Computed values

Within DFT-PBE, tridymite-type AlPO4 (P63mc) (+1.2% biaxial strain in the (0001) plane) is found to have an energy relative to the unstrained cell of 3.102 meV/atom and a mean in-plane stress, positive in tension of 2.547 GPa.
Within CHGNet 0.3.0 (machine-learned potential), B1 LiCl (-1% biaxial strain in the (001) plane) is found to have an energy relative to the unstrained cell of 0.556 meV/atom and a mean in-plane stress, positive in tension of -0.492 GPa.
monoclinic W4S3Se5 (Cm) (-1.5% uniaxial strain along [010]) was studied in PET-OMat-S+D3(BJ) (machine-learned potential), where its energy relative to the unstrained cell equals 2.678 meV/atom and its uniaxial stress, positive in tension equals -3.054 GPa.
Within DFT-PBE, HfO2 (Pca21) (-1% biaxial strain in the (001) plane) (remark: doubtful) is found to have an energy relative to the unstrained cell of 3.467 meV/atom.
tetragonal Sr2HfTiO6 (P4/mmm) (+1% uniaxial strain along [100], other dimensions held) was studied in DFT-r2SCAN, where its energy relative to the unstrained cell equals 1.183 meV/atom and its uniaxial stress, positive in tension equals 3.245 GPa.
A 2D slab of GeSSe (+4% biaxial strain in its plane) was studied in WC (remark: doubtful: it includes the strain energy of another functional's geometry), where its energy relative to the unstrained cell equals 41.32 meV/atom.
trigonal In3GaAl2N6 (P3m1) (+2.4% biaxial strain in the (11-20) plane) was studied in DFT-PBEsol, where its energy relative to the unstrained cell equals 13.98 meV/atom and its mean in-plane stress, positive in tension equals 7.204 GPa.
monoclinic Ga7AlP3As5 (Cm) (+0.8% biaxial strain in the (001) plane) was studied in GFN1-xTB (tight binding), where its energy relative to the unstrained cell equals 0.952 meV/atom and its mean in-plane stress, positive in tension equals 0.829 GPa.
palmierite-type Ba3Nb2O8 (+4.5% uniaxial strain along [1-100]) was studied in DFT-r2SCAN, where its energy relative to the unstrained cell equals 6.635 meV/atom and its uniaxial stress, positive in tension equals 2.820 GPa.
Within DFT-PBEsol, monoclinic Y2ScInN4 (Cm) (+1% biaxial strain in the (001) plane) is found to have an energy relative to the unstrained cell of 2.691 meV/atom and a mean in-plane stress, positive in tension of 3.171 GPa.
Within PET-OMat-S (machine-learned potential), L10 NiCu (-2.4% biaxial strain in the (001) plane, other dimensions held) is found to have an energy relative to the unstrained cell of 16.50 meV/atom and a mean in-plane stress, positive in tension of -10.49 GPa.
SnS2 (Fd-3m) (+1% biaxial strain in the (001) plane, other dimensions held) was studied in DFT-PBEsol, where its energy relative to the unstrained cell equals 1.302 meV/atom and its mean in-plane stress, positive in tension equals 0.852 GPa.
monoclinic HfZrTi2O8 (Pm) (+0.8% biaxial strain in the (001) plane) was studied in SevenNet-l3i5 (machine-learned potential), where its energy relative to the unstrained cell equals 0.703 meV/atom and its mean in-plane stress, positive in tension equals 0.738 GPa.
Li2W2O7 (P-1) (+2% biaxial strain in the (001) plane, other dimensions held) was studied in DFT-PBEsol, where its energy relative to the unstrained cell equals 3.587 meV/atom and its mean in-plane stress, positive in tension equals 2.950 GPa.
Within PET-MAD-S 1.6 (machine-learned potential), AlCu (P21/m) (-1% biaxial strain in the (010) plane) is found to have an energy relative to the unstrained cell of 1.390 meV/atom and a mean in-plane stress, positive in tension of -1.690 GPa.
rhombohedral CuRh2N2Cl2 (R3m) (+2.25% biaxial strain in the (11-20) plane) was studied in PET-OMAD-S (machine-learned potential), where its energy relative to the unstrained cell equals 7.743 meV/atom and its mean in-plane stress, positive in tension equals 3.828 GPa.